With DFT (PBE), we obtain for the (001) surface of ZrGeO4 in I41/a (10.7 Å film) a computed bandgap energy of 3.6 eV.